LAK on r2SCAN geometries run on low-density a-InGaZnO4 (ρ = 5.53 g/cm³), Ga atom (bonded to 4 O at 1.84 to 1.90 Å), quenched sample no. 3, free of defects (remark: such values missed their lab check; a learned potential made the glass) finished: quadrupole coupling C_Q of ⁷¹Ga = -15.9 MHz
HSE06 on r2SCAN geometries run on amorphous multicomponent oxide with In, Ga and Zn cations in a mole ratio of 1:3:2, Ga atom (bonded to 5 O; 3.17 Å from the defect) at an O vacancy holding one H (charge -1; as H on metal; the missing O was bonded to 3 Ga; nearest metals Ga at 1.6 Å, Ga at 1.8 Å, Ga at 2.1 Å, Ga at 3.4 Å and Ga at 3.6 Å) (remark: such values missed their lab check; a learned potential made the glass; metals trap two of the electrons, and in HSE06 such forms are almost never as stable as charge +1) finished: quadrupole coupling C_Q of ⁷¹Ga = -25.8 MHz
HSE06 on r2SCAN geometries run on amorphous Ga2O3, Ga atom (bonded to 4 O and 1 H; to 5 O without the defect; 1.97 Å from the defect) at an O vacancy holding two H (charge 0; as two H on metals; the missing O was bonded to 4 Ga; nearest metals Ga at 1.8 Å, Ga at 2.1 Å, Ga at 2.2 Å, Ga at 2.3 Å and Ga at 3.2 Å) (remark: such values missed their lab check; a learned potential made the glass) finished: quadrupole coupling C_Q of ⁷¹Ga = 15.7 MHz
r2SCAN run on a-InGaO (In:Ga = 1:5), Ga atom (neighbours O at 1.86, 1.87 and 1.89 Å; H at 1.64 Å; nearest metal Ga at 3.22 Å; 1.64 Å from the defect) at an O vacancy holding two H (charge +2; as one H on metal and a hydroxyl; the missing O was bonded to 1 In and 3 Ga; nearest metals Ga at 1.9 Å, Ga at 2.2 Å, Ga at 2.3 Å, In at 2.5 Å and Ga at 3.6 Å) (remark: such values missed their lab check; a learned potential made the glass) finished: quadrupole coupling C_Q of ⁷¹Ga = -6.7 MHz, field-gradient asymmetry η = 0.86
HSE06 on r2SCAN geometries run on amorphous multicomponent oxide with In, Ga and Zn cations in a mole ratio of 1:2:1, Ga atom (bonded to 4 O; 2.39 Å from the defect) at interstitial H (charge +1; as a hydroxyl; nearest metals Zn at 2.4 Å, Ga at 2.4 Å, In at 2.4 Å, Ga at 2.8 Å and In at 2.8 Å) (remark: such values missed their lab check; a learned potential made the glass) finished: quadrupole coupling C_Q of ⁷¹Ga = 21.0 MHz